Computed values

crystal	space group	system	method	remark	result
BaMnIrAs2	I-4m2	-	DFT (PBEsol)	not the ground state	density of states within about 0.2 eV of the Fermi level 0.576 states/eV per atom; spin polarisation near the Fermi level -11.51 %; shear modulus (Hill average) 40.17 GPa; Young's modulus (Hill average) 104.0 GPa; elastic constant C11 146.3 GPa; elastic constant C12 63.86 GPa
Y-Mn-Ga compound YMn2Ga4	I4/mmm	(101) surface plane, t_film = 12.1 Å	HSE06 hybrid DFT	-	density of states within about 0.2 eV of the Fermi level 0.354 states/eV per atom; spin polarisation near the Fermi level -34.60 %; largest spin moment on one atom 4.399 μB
Y-Pt-Au compound Y5PtAu4	P4/mmm	(101) surface plane, t_film = 10.4 Å	DFT-LDA	-	density of states within about 0.2 eV of the Fermi level 0.736 states/eV per atom
W-Cr compound WCr3	Fm-3m	(110) surface plane, t_film = 4.1 Å	DFT (PBEsol)	-	density of states within about 0.2 eV of the Fermi level 1.252 states/eV per atom